DFT results

| formula | space group | functional | V/N [Å3/atom] |
|---|---|---|---|
| V2Ru4ZnSi | P4/nmm | MACE-MPA-0 (machine-learned potential) | 13.4 |